DFT results

Task: estimate the HSE06 ΔSCF on r²SCAN geometries result for an In atom (with a share of the trapped electrons; neighbours O at 2.15, 2.23, 2.25 and 2.37 Å; nearest metal In at 3.02 Å; 3.83 Å from the defect) at interstitial H (charge -1; as a hydroxyl; nearest metals In at 2.6 Å, In at 2.8 Å, In at 2.8 Å, In at 2.8 Å and In at 3.2 Å) in a-InZnO (In:Zn = 2:1) (remark: not checked against measurements; a learned potential made the glass; it may ionize in a larger cell; metals trap two of the electrons, and in HSE06 such forms are almost never as stable as charge +1; includes a lasting rearrangement of the glass; without the cell's charged background, about 0.2 eV higher per unit of positive charge).
Answer: In 3d chemical shift in binding energy, referenced to the average of all In sites in the defect-free film -0.10 eV